Computed values

| compound | system | theory | remark | result |
|---|---|---|---|---|
| amorphous ternary oxide containing indium and zinc in a mole ratio of 1 to 5 | O atom (of a hydroxyl; neighbours Zn at 2.01 Å (which has 4 O), Zn at 2.14 Å (4 O), In at 2.49 Å (6 O); H at 0.976 Å; 0.98 Å from the defect) at interstitial H (charge +1; as a hydroxyl; nearest metals Zn at 2.4 Å, Zn at 2.4 Å, Zn at 2.6 Å, Zn at 2.6 Å and In at 2.7 Å), 1 eV broadening, energy scale calibrated to ZnO's measured peak | LAK with a full core hole on r2SCAN geometries | such values missed their lab check; a learned potential made the glass | O K-edge XANES onset energy at σ = 0.25 Mb 533.58 eV; center of gravity of the O K-edge absorption from 528 to 548 eV 538.76 eV; E_peak (O K-edge XAS, peak 1 of 2) 535.6 eV; O K-edge absorption peak energy (2nd of 2 peaks) 544.9 eV |
| a-InGaZnO4 at a low density of 5.24 g/cm³ | O atom (neighbours Ga at 1.88 Å (which has 4 O), Zn at 2.01 Å (4 O), Zn at 2.02 Å (4 O), Zn at 2.14 Å (4 O)), defect-free, quenched sample 8, 1 eV broadening, energy scale calibrated to ZnO's measured peak | r2SCAN with a full core hole | such values missed their lab check; a learned potential made the glass | O K-edge XANES onset energy at σ = 0.25 Mb 532.58 eV; center of gravity of the O K-edge absorption from 528 to 548 eV 538.42 eV; E_peak (O K-edge XAS, peak 1 of 3) 534.7 eV; O K-edge absorption peak energy (2nd of 3 peaks) 536.0 eV; O K-edge XAS peak energy E_peak (3rd of 3) 545.1 eV |
| amorphous ternary oxide containing gallium and zinc in a mole ratio of 1 to 1 | O atom (neighbours Ga at 1.84 Å (which has 4 O), Zn at 1.90 Å (4 O), Zn at 1.94 Å (4 O)), defect-free, quenched sample 8, 1 eV broadening, energy scale calibrated to ZnO's measured peak | LAK with a full core hole on r2SCAN geometries | such values missed their lab check; a learned potential made the glass | O K-edge XANES onset energy at σ = 0.25 Mb 532.13 eV; center of gravity of the O K-edge absorption from 528 to 548 eV 538.49 eV; E_peak (O K-edge XAS, peak 1 of 2) 536.0 eV; O K-edge absorption peak energy (2nd of 2 peaks) 543.5 eV |
| amorphous ternary oxide containing gallium and zinc in a mole ratio of 1 to 5 | O atom (neighbours Zn at 1.88 Å (which has 3 O), Zn at 1.96 Å (4 O), Zn at 2.00 Å (4 O), Zn at 2.08 Å (4 O)), defect-free, quenched sample 4, 1 eV broadening, energy scale calibrated to ZnO's measured peak | r2SCAN with half a core hole | such values missed their lab check; a learned potential made the glass | O K-edge XANES onset energy at σ = 0.25 Mb 531.84 eV; center of gravity of the O K-edge absorption from 528 to 548 eV 538.96 eV; E_peak (O K-edge XAS, peak 1 of 3) 534.6 eV; O K-edge absorption peak energy (2nd of 3 peaks) 537.5 eV; O K-edge XAS peak energy E_peak (3rd of 3) 541.2 eV |
| amorphous ternary oxide containing gallium and zinc in a mole ratio of 5 to 1 | O atom (of a hydroxyl; neighbours Ga at 1.88 Å (which has 4 O), Ga at 1.91 Å (5 O); H at 0.997 Å; 1.0 Å from the defect) at interstitial H (charge +1; as a hydroxyl; nearest metals Ga at 2.5 Å, Ga at 2.6 Å, Ga at 2.6 Å, Ga at 2.7 Å and Ga at 3.3 Å), 1 eV broadening, energy scale calibrated to ZnO's measured peak | r2SCAN with a full core hole | such values missed their lab check; a learned potential made the glass; includes a lasting rearrangement of the glass | O K-edge XANES onset energy at σ = 0.25 Mb 533.61 eV; center of gravity of the O K-edge absorption from 528 to 548 eV 540.01 eV; E_peak (O K-edge XAS, peak 1 of 2) 535.1 eV; O K-edge absorption peak energy (2nd of 2 peaks) 540.2 eV |
| amorphous ternary oxide containing indium and zinc in a mole ratio of 2 to 1 | O atom (neighbours Zn at 2.02 Å (which has 4 O), In at 2.17 Å (5 O), In at 2.20 Å (5 O), In at 2.43 Å (6 O)), defect-free, quenched sample 4, 1 eV broadening, energy scale calibrated to ZnO's measured peak | r2SCAN with a full core hole | such values missed their lab check; a learned potential made the glass | O K-edge XANES onset energy at σ = 0.25 Mb 531.28 eV; center of gravity of the O K-edge absorption from 528 to 548 eV 538.01 eV; E_peak (O K-edge XAS, peak 1 of 3) 532.9 eV; O K-edge absorption peak energy (2nd of 3 peaks) 537.5 eV; O K-edge XAS peak energy E_peak (3rd of 3) 545.4 eV |
| a-InGaZnO (In:Ga:Zn = 1:4:1) | O atom (neighbours Ga at 1.86 Å (which has 4 O), In at 2.05 Å (5 O), In at 2.16 Å (5 O)), defect-free, quenched sample 7, 1 eV broadening, energy scale calibrated to ZnO's measured peak | r2SCAN with half a core hole | such values missed their lab check; a learned potential made the glass | O K-edge XANES onset energy at σ = 0.25 Mb 531.73 eV; center of gravity of the O K-edge absorption from 528 to 548 eV 538.75 eV; E_peak (O K-edge XAS, peak 1 of 4) 532.9 eV; O K-edge absorption peak energy (2nd of 4 peaks) 535.1 eV; O K-edge XAS peak energy E_peak (3rd of 4) 536.7 eV; location of the 4th of 4 maxima in the O K-edge absorption cross-section 546.6 eV |
| a-InGaZnO (In:Ga:Zn = 3:1:1) | O atom (of a hydroxyl; neighbours Ga at 1.93 Å (which has 5 O), Ga at 2.11 Å (6 O), In at 2.62 Å (6 O); H at 0.982 Å; 0.98 Å from the defect) at interstitial H (charge +1; as a hydroxyl; nearest metals Ga at 2.4 Å, In at 2.6 Å, Ga at 2.6 Å, In at 2.9 Å and In at 2.9 Å), 1 eV broadening, energy scale calibrated to ZnO's measured peak | r2SCAN with a full core hole | such values missed their lab check; a learned potential made the glass | O K-edge XANES onset energy at σ = 0.25 Mb 533.75 eV; center of gravity of the O K-edge absorption from 528 to 548 eV 539.41 eV; O K-edge absorption peak energy (single peak) 538.2 eV |
| amorphous In-Zn oxide (In:Zn = 1:3) | O atom (neighbours Zn at 1.87 Å (which has 3 O), Zn at 2.02 Å (4 O), Zn at 2.08 Å (4 O), In at 2.26 Å (5 O); 1.49 Å from the defect) at an O vacancy (charge +2; the missing O was bonded to 1 In and 3 Zn; nearest metals Zn at 2.1 Å, Zn at 2.1 Å, In at 2.5 Å, Zn at 2.8 Å and In at 3.3 Å), 1 eV broadening, energy scale calibrated to ZnO's measured peak | r2SCAN with a full core hole | such values missed their lab check; a learned potential made the glass | O K-edge XANES onset energy at σ = 0.25 Mb 532.10 eV; center of gravity of the O K-edge absorption from 528 to 548 eV 538.47 eV; E_peak (O K-edge XAS, peak 1 of 4) 533.7 eV; O K-edge absorption peak energy (2nd of 4 peaks) 536.3 eV; O K-edge XAS peak energy E_peak (3rd of 4) 540.5 eV; location of the 4th of 4 maxima in the O K-edge absorption cross-section 544.2 eV |
| a-InGaZnO (In:Ga:Zn = 2:3:1) | O atom (neighbours Ga at 1.91 Å (which has 4 O), In at 2.14 Å (5 O), In at 2.38 Å (6 O), In at 2.39 Å (6 O)), defect-free, quenched sample 5, 1 eV broadening, energy scale calibrated to ZnO's measured peak | LAK with a full core hole on r2SCAN geometries | such values missed their lab check; a learned potential made the glass | O K-edge XANES onset energy at σ = 0.25 Mb 531.74 eV; center of gravity of the O K-edge absorption from 528 to 548 eV 538.28 eV; E_peak (O K-edge XAS, peak 1 of 3) 533.2 eV; O K-edge absorption peak energy (2nd of 3 peaks) 539.3 eV; O K-edge XAS peak energy E_peak (3rd of 3) 541.6 eV |
| a-InGaZnO (In:Ga:Zn = 2:1:3) | O atom (neighbours Ga at 1.84 Å (which has 4 O), In at 2.13 Å (5 O), In at 2.15 Å (5 O); 2.36 Å from the defect) at an O vacancy (charge 0; the missing O was bonded to 1 In, 1 Ga and 2 Zn; nearest metals Zn at 1.6 Å, Zn at 1.6 Å, In at 2.0 Å, Ga at 2.3 Å and Zn at 3.3 Å), 1 eV broadening, energy scale calibrated to ZnO's measured peak | r2SCAN with half a core hole | such values missed their lab check; a learned potential made the glass | O K-edge XANES onset energy at σ = 0.25 Mb 531.71 eV; center of gravity of the O K-edge absorption from 528 to 548 eV 538.56 eV; E_peak (O K-edge XAS, peak 1 of 4) 532.9 eV; O K-edge absorption peak energy (2nd of 4 peaks) 534.8 eV; O K-edge XAS peak energy E_peak (3rd of 4) 537.2 eV; location of the 4th of 4 maxima in the O K-edge absorption cross-section 538.8 eV |
| amorphous In-Zn oxide (In:Zn = 1:2) | O atom (neighbours Zn at 1.90 Å (which has 4 O), Zn at 2.07 Å (4 O), In at 2.24 Å (5 O), In at 2.26 Å (6 O)), defect-free, quenched sample 4, 1 eV broadening, energy scale calibrated to ZnO's measured peak | LAK with a full core hole on r2SCAN geometries | such values missed their lab check; a learned potential made the glass | O K-edge XANES onset energy at σ = 0.25 Mb 531.58 eV; center of gravity of the O K-edge absorption from 528 to 548 eV 538.25 eV; E_peak (O K-edge XAS, peak 1 of 3) 533.1 eV; O K-edge absorption peak energy (2nd of 3 peaks) 537.3 eV; O K-edge XAS peak energy E_peak (3rd of 3) 545.4 eV |
| a-InGaZnO (In:Ga:Zn = 10:1:1) | O atom (neighbours Ga at 1.85 Å (which has 4 O), Zn at 2.07 Å (5 O), In at 2.12 Å (4 O); 3.01 Å from the defect) at an O vacancy (charge 0; the missing O was bonded to 3 In and 1 Ga; nearest metals Ga at 1.7 Å, In at 1.9 Å, In at 2.4 Å, In at 2.9 Å and In at 3.5 Å), 1 eV broadening, energy scale calibrated to ZnO's measured peak | LAK with a full core hole on r2SCAN geometries | such values missed their lab check; a learned potential made the glass | O K-edge XANES onset energy at σ = 0.25 Mb 531.46 eV; center of gravity of the O K-edge absorption from 528 to 548 eV 538.43 eV; E_peak (O K-edge XAS, peak 1 of 4) 533.1 eV; O K-edge absorption peak energy (2nd of 4 peaks) 534.8 eV; O K-edge XAS peak energy E_peak (3rd of 4) 537.1 eV; location of the 4th of 4 maxima in the O K-edge absorption cross-section 545.0 eV |
| amorphous In-Ga-Zn oxide (In:Ga:Zn = 3:2:1) | O atom (neighbours In at 2.10 Å (which has 6 O), Ga at 2.13 Å (5 O), In at 2.17 Å (6 O), In at 2.18 Å (5 O)), defect-free, quenched sample 3, 1 eV broadening, energy scale calibrated to ZnO's measured peak | LAK with a full core hole on r2SCAN geometries | such values missed their lab check; a learned potential made the glass | O K-edge XANES onset energy at σ = 0.25 Mb 531.77 eV; center of gravity of the O K-edge absorption from 528 to 548 eV 538.20 eV; E_peak (O K-edge XAS, peak 1 of 3) 533.5 eV; O K-edge absorption peak energy (2nd of 3 peaks) 538.3 eV; O K-edge XAS peak energy E_peak (3rd of 3) 540.3 eV |
| a-InGaZnO (In:Ga:Zn = 5:1:6) | random O atom, defect-free | r2SCAN with half a core hole | such values missed their lab check; a learned potential made the glass | site-averaged O K-edge XANES onset energy (56 sites, 0.25 Mb cross-section criterion, 1 eV broadening, energy scale aligned with the measured ZnO peak) 531.56 eV; O K-edge onset (σ = 0.25 Mb, 1 eV broadening, calibrated to expt. ZnO peak, min. of 56 sites) 530.55 eV; upper end of the range of oxygen K-edge onsets across 56 sites (defined at 0.25 Mb, 1 eV spectral broadening, energy axis calibrated with the measured ZnO peak) 532.51 eV; standard deviation (1σ) of the O K-edge absorption onset over 56 sites 0.44 eV; mean O K-edge onset energy of the 3 sites coordinated by 2 In and 1 Zn (at a cross section of 0.25 Mb, 1 eV broadening, aligned to the experimental ZnO peak) 530.87 eV; mean O K-edge onset energy of the 11 sites coordinated by 2 In and 2 Zn (at a cross section of 0.25 Mb, 1 eV broadening, aligned to the experimental ZnO peak) 531.32 eV |
| amorphous ternary oxide containing indium and zinc in a mole ratio of 1 to 1 | O atom (neighbours In at 2.06 Å (which has 5 O), In at 2.08 Å (5 O), In at 2.36 Å (6 O), In at 2.51 Å (6 O)), defect-free, quenched sample 5, 1 eV broadening, energy scale calibrated to ZnO's measured peak | LAK with a full core hole on r2SCAN geometries | such values missed their lab check; a learned potential made the glass | O K-edge XANES onset energy at σ = 0.25 Mb 531.29 eV; center of gravity of the O K-edge absorption from 528 to 548 eV 538.09 eV; E_peak (O K-edge XAS, peak 1 of 3) 533.1 eV; O K-edge absorption peak energy (2nd of 3 peaks) 536.8 eV; O K-edge XAS peak energy E_peak (3rd of 3) 540.1 eV |
| amorphous In-Ga oxide (In:Ga = 3:1) | O atom (of those within 4 Å) whose 1s level changes most at an O vacancy (charge 0) | LAK with a full core hole on r2SCAN geometries | such values missed their lab check; a learned potential made the glass; some sites may ionize in a larger cell; some sites aren't minima in HSE06; some sites include a lasting rearrangement of the glass | site-averaged O K-edge XANES onset energy (28 sites, 0.25 Mb cross-section criterion, 1 eV broadening, energy scale aligned with the measured ZnO peak) 531.37 eV; O K-edge onset (σ = 0.25 Mb, 1 eV broadening, calibrated to expt. ZnO peak, min. of 28 sites) 529.79 eV; upper end of the range of oxygen K-edge onsets across 28 sites (defined at 0.25 Mb, 1 eV spectral broadening, energy axis calibrated with the measured ZnO peak) 532.19 eV; standard deviation (1σ) of the O K-edge absorption onset over 28 sites 0.50 eV; mean O K-edge onset energy of the 10 sites coordinated by 2 In and 1 Ga (at a cross section of 0.25 Mb, 1 eV broadening, aligned to the experimental ZnO peak) 531.43 eV; mean O K-edge onset energy of the 3 sites coordinated by 2 In and 2 Ga (at a cross section of 0.25 Mb, 1 eV broadening, aligned to the experimental ZnO peak) 531.61 eV |
| amorphous In-Ga-Zn oxide (In:Ga:Zn = 2:1:1) | O atom (neighbours In at 2.05 Å (which has 5 O), In at 2.09 Å (6 O), In at 2.19 Å (6 O); 2.94 Å from the defect) at an O vacancy (charge 0; the missing O was bonded to 1 In, 2 Ga and 1 Zn; nearest metals Ga at 1.6 Å, Ga at 1.6 Å, In at 2.2 Å, Zn at 2.4 Å and In at 3.7 Å), 1 eV broadening, energy scale calibrated to ZnO's measured peak | r2SCAN with half a core hole | such values missed their lab check; a learned potential made the glass | O K-edge XANES onset energy at σ = 0.25 Mb 530.65 eV; center of gravity of the O K-edge absorption from 528 to 548 eV 538.15 eV; E_peak (O K-edge XAS, peak 1 of 2) 533.0 eV; O K-edge absorption peak energy (2nd of 2 peaks) 538.1 eV |
| amorphous ternary oxide containing indium and gallium in a mole ratio of 2 to 1 | O atom (neighbours Ga at 1.89 Å (which has 4 O), Ga at 1.94 Å (4 O), In at 2.39 Å (6 O); 3.24 Å from the defect) at an O vacancy (charge 0; the missing O was bonded to 1 In and 2 Ga; nearest metals In at 1.7 Å, Ga at 1.8 Å, Ga at 2.5 Å, Ga at 3.3 Å and In at 3.4 Å), 1 eV broadening, energy scale calibrated to ZnO's measured peak | r2SCAN with a full core hole | such values missed their lab check; a learned potential made the glass; includes a lasting rearrangement of the glass | O K-edge XANES onset energy at σ = 0.25 Mb 531.81 eV; center of gravity of the O K-edge absorption from 528 to 548 eV 538.50 eV; E_peak (O K-edge XAS, peak 1 of 3) 533.9 eV; O K-edge absorption peak energy (2nd of 3 peaks) 538.5 eV; O K-edge XAS peak energy E_peak (3rd of 3) 545.0 eV |
| amorphous Ga-Zn oxide (Ga:Zn = 2:1) | mean spectrum of 8 random O atoms, defect-free, quenched sample 5, 1 eV broadening, energy scale calibrated to ZnO's measured peak | LAK with a full core hole on r2SCAN geometries | such values missed their lab check; a learned potential made the glass | O K-edge XANES onset energy at σ = 0.25 Mb 532.60 eV; center of gravity of the O K-edge absorption from 528 to 548 eV 538.65 eV; E_peak (O K-edge XAS, peak 1 of 2) 534.8 eV; O K-edge absorption peak energy (2nd of 2 peaks) 537.4 eV |
| a-InGaZnO (In:Ga:Zn = 1:1:2) | O atom (neighbours Ga at 1.82 Å (which has 4 O), Zn at 1.90 Å (4 O), In at 2.10 Å (6 O)), defect-free, quenched sample 7, 1 eV broadening, energy scale calibrated to ZnO's measured peak | LAK with a full core hole on r2SCAN geometries | such values missed their lab check; a learned potential made the glass | O K-edge XANES onset energy at σ = 0.25 Mb 531.98 eV; center of gravity of the O K-edge absorption from 528 to 548 eV 538.50 eV; E_peak (O K-edge XAS, peak 1 of 2) 534.2 eV; O K-edge absorption peak energy (2nd of 2 peaks) 539.6 eV |
| a-InGaZnO (In:Ga:Zn = 1:2:1) | O atom (of a hydroxyl; neighbours Ga at 1.89 Å (which has 5 O), Ga at 2.05 Å (5 O); H at 1.001 Å; 1.0 Å from the defect) at interstitial H (charge +1; as a hydroxyl; nearest metals Ga at 2.4 Å, Ga at 2.4 Å, Zn at 2.6 Å, Zn at 2.7 Å and In at 2.8 Å), 1 eV broadening, energy scale calibrated to ZnO's measured peak | r2SCAN with half a core hole | such values missed their lab check; a learned potential made the glass | O K-edge XANES onset energy at σ = 0.25 Mb 533.84 eV; center of gravity of the O K-edge absorption from 528 to 548 eV 540.22 eV; E_peak (O K-edge XAS, peak 1 of 2) 535.9 eV; O K-edge absorption peak energy (2nd of 2 peaks) 540.6 eV |
| amorphous In-Ga-Zn oxide (In:Ga:Zn = 4:1:1) | O atom (of a hydroxyl; neighbours In at 2.09 Å (which has 6 O), In at 2.19 Å (5 O); H at 0.976 Å; 0.98 Å from the defect) at interstitial H (charge +1; as a hydroxyl; nearest metals Zn at 2.5 Å, In at 2.6 Å, In at 2.6 Å, In at 3.3 Å and Zn at 3.4 Å), 1 eV broadening, energy scale calibrated to ZnO's measured peak | LAK with a full core hole on r2SCAN geometries | such values missed their lab check; a learned potential made the glass | O K-edge XANES onset energy at σ = 0.25 Mb 533.27 eV; center of gravity of the O K-edge absorption from 528 to 548 eV 539.21 eV; E_peak (O K-edge XAS, peak 1 of 2) 535.8 eV; O K-edge absorption peak energy (2nd of 2 peaks) 538.8 eV |
| amorphous In-Ga-Zn oxide (In:Ga:Zn = 1:3:6) | O atom (neighbours Ga at 1.80 Å (which has 4 O), Zn at 1.89 Å (4 O), Zn at 1.95 Å (4 O)), defect-free, quenched sample 8, 1 eV broadening, energy scale calibrated to ZnO's measured peak | r2SCAN with half a core hole | such values missed their lab check; a learned potential made the glass | O K-edge XANES onset energy at σ = 0.25 Mb 532.35 eV; center of gravity of the O K-edge absorption from 528 to 548 eV 539.25 eV; E_peak (O K-edge XAS, peak 1 of 4) 535.0 eV; O K-edge absorption peak energy (2nd of 4 peaks) 537.6 eV; O K-edge XAS peak energy E_peak (3rd of 4) 540.8 eV; location of the 4th of 4 maxima in the O K-edge absorption cross-section 545.5 eV |
| amorphous ternary oxide containing indium and gallium in a mole ratio of 1 to 5 | O atom (neighbours Ga at 1.78 Å (which has 4 O), Ga at 1.85 Å (5 O), Ga at 2.03 Å (5 O)), defect-free, quenched sample 3, 1 eV broadening, energy scale calibrated to ZnO's measured peak | LAK with a full core hole on r2SCAN geometries | such values missed their lab check; a learned potential made the glass | O K-edge XANES onset energy at σ = 0.25 Mb 532.60 eV; center of gravity of the O K-edge absorption from 528 to 548 eV 538.99 eV; E_peak (O K-edge XAS, peak 1 of 4) 535.2 eV; O K-edge absorption peak energy (2nd of 4 peaks) 537.5 eV; O K-edge XAS peak energy E_peak (3rd of 4) 540.9 eV; location of the 4th of 4 maxima in the O K-edge absorption cross-section 544.9 eV |
| amorphous ternary oxide containing indium and gallium in a mole ratio of 1 to 2 | O atom (of a hydroxyl; neighbours Ga at 2.08 Å (which has 5 O), Ga at 2.13 Å (5 O), In at 2.20 Å (6 O); H at 1.000 Å; 1.0 Å from the defect) at interstitial H (charge +1; as a hydroxyl; nearest metals In at 2.5 Å, In at 2.5 Å, In at 2.7 Å, Ga at 2.7 Å and Ga at 2.7 Å), 1 eV broadening, energy scale calibrated to ZnO's measured peak | r2SCAN with half a core hole | such values missed their lab check; a learned potential made the glass | O K-edge XANES onset energy at σ = 0.25 Mb 533.58 eV; center of gravity of the O K-edge absorption from 528 to 548 eV 540.55 eV; E_peak (O K-edge XAS, peak 1 of 2) 535.3 eV; O K-edge absorption peak energy (2nd of 2 peaks) 541.6 eV |